{"formula": "Li2VF6", "sg": "P-1", "xc": "HSE06", "calculated direct band gap [eV]": 2.85}
{"formula": "BaSc6Ge2N4", "sg": "P4/mmm", "xc": "r2SCAN", "total magnetic moment per atom [Bohr magnetons per atom]": 0.00}
{"formula": "ordered Mg0.75Zn0.25Te (010)", "sg": "Pmn2_1", "xc": "HSE06, as a correction to r²SCAN+rVV10", "IP (HSE06) [eV]": 6.28, "HSE06 electron affinity [eV]": 3.24}
{"formula": "BaZr12C9O6", "sg": "Cmcm", "xc": "r2SCAN", "volume [Å³ per atom]": 14.6}
{"formula": "orthorhombic calcium titanate", "sg": "Pnma", "xc": "r²SCAN+U", "modulus of rigidity (G) [GPa]": 113, "Young's modulus [GPa]": 282, "experiment": "shear modulus = 104 GPa (perovskite, isotropic aggregate)"}
{"formula": "AgV2O6", "sg": "P-1", "xc": "r²SCANh", "total magnetic moment per atom [Bohr magnetons per atom]": 0.00}
{"formula": "SrYScO4", "sg": "Pnma", "case": "point defect K_i", "xc": "r²SCAN, against HSE06's band edges", "EC − ED [eV]": 1.06, "deepest defect level measured from the nearest band edge [eV]": 1.06}
{"formula": "LuSc2P3", "sg": "P-3m1", "case": "(01-12) surface", "xc": "r2SCAN", "surface energy [J/m²]": 0.85}
{"formula": "Rh2SbTe3", "sg": "Pc", "xc": "r2SCAN", "formation energy [eV per atom]": -0.49}
{"formula": "Ba2Pr2Bi3", "sg": "R-3m", "xc": "r²SCAN+rVV10", "volume [Å³ per atom]": 43.1}
{"formula": "AgCuGaBS4", "sg": "I-4", "xc": "r²SCAN+rVV10", "formation energy [eV per atom]": -0.53}
{"formula": "MgV2N3", "sg": "Cm", "xc": "r2SCAN", "total magnetic moment per atom [Bohr magnetons per atom]": 0.00}
{"formula": "Na2B5C2N3", "sg": "C2", "xc": "r2SCAN", "K0 [GPa]": 114}
{"formula": "Sc2MgN", "sg": "P63/mmc", "xc": "r2SCAN", "largest site-resolved magnetic moment [Bohr magnetons]": 0.18, "net magnetization [T]": 0.00, "abs((N_↑ − N_↓)/(N_↑ + N_↓)) at EF [%]": 0.00, "E(lowest non-FM order) − E(FM) [meV per magnetic atom]": -5}
{"formula": "ordered Ta4Se0.5S0.5", "sg": "P2_1/m", "xc": "r2SCAN", "modulus of rigidity (G) [GPa]": 47, "Young's modulus [GPa]": 125}
{"formula": "As3Se2 (01-12)", "sg": "R-3m", "xc": "vdW-DF-cx", "surface energy [J/m²]": 0.27}